First-principles data

We ran r²SCAN on Ga₄As₂BiP (I-4) and found that its atomic volume is 24.1 Å³ per atom.
When Al₂Cu₃AgNi (Cm) is calculated with MACE-MPA-0 (machine-learned potential), the atomic volume is 13.2 Å³ per atom.
We ran PBEsol on VAlFe₂ (Cmmm) and found that its atomic volume is 11.3 Å³ per atom.
We ran MS0 on ZnPt₂ScSr (F222) and found that its atomic volume is 21.1 Å³ per atom.
When MoTa₅ (P4/mmm) is calculated with r²SCAN, the atomic volume is 17.6 Å³ per atom.
We ran SevenNet-l3i5 (machine-learned potential) on Mg2SnGeS6 (R3) and found that its atomic volume is 20.5 Å³ per atom.
We ran HSE06 on CuWSe₂ (P6₃mc) and found that its atomic volume is 18.1 Å³ per atom.
We ran PBEsol on Al₂Mn₄ScLaMg₂ (C222) and found that its atomic volume is 17.6 Å³ per atom.
We ran MACE-MPA-0 (machine-learned potential) on CdPb₆Te₇ (I4/mmm) and found that its atomic volume is 34.5 Å³ per atom.
When Ir₃W₂Nb (P4/mmm) is calculated with vdW-DF3-opt2, the atomic volume is 15.2 Å³ per atom.
We ran B3PW91 on MgHfN2 (R-3m) and found that its atomic volume is 11.2 Å³ per atom.
When chalcopyrite CdSiAs₂ (I-42d) ((100) in-plane biaxial strain of -1%) is calculated with PBEsol, the atomic volume is 23.4 Å³ per atom.
When AgBa₂LiAs₂ (P-6m2) is calculated with PBEsol, the atomic volume is 26.6 Å³ per atom.
We ran HSE06 on ZnCdMg₂O₄ (I-42m) and found that its atomic volume is 12.8 Å³ per atom.
We ran PET-MAD-S 1.6+D3(BJ) (machine-learned potential) on Zn₄HgS₅ (I-4m2) and found that its atomic volume is 20.4 Å³ per atom.
When In₆NP₂As₃ (P3m1) is calculated with PBEsol, the atomic volume is 25.0 Å³ per atom.
We ran r2SCAN+SOC on Ba3SrCa2F6 (C2/m) and found that its atomic volume is 27.0 Å³ per atom.
We ran PBEsol on ZnGePAs (Cc) and found that its atomic volume is 21.0 Å³ per atom.
We ran PBEsol on CaSrBa₂ (P4mm) and found that its atomic volume is 51.8 Å³ per atom.
When Ca6SnO8 (Fm-3m) (at 3 GPa) is calculated with rigid-ion Morse (force field), the atomic volume is 14.0 Å³ per atom.
We ran MS-B86bl on Ga₂ScMg (P4/mmm) and found that its atomic volume is 18.5 Å³ per atom.
We ran PET-OMat-S+D3(BJ) (machine-learned potential) on Ga₃Sc₄N₇ (Immm) and found that its atomic volume is 10.6 Å³ per atom.
We ran HSE06+D3(BJ) on In3GaSe4 (R3m) (+0.8% uniaxial strain along [11-20]) and found that its atomic volume is 27.0 Å³ per atom.
When SnSiS4 (I-4) is calculated with r²SCAN, the atomic volume is 25.4 Å³ per atom.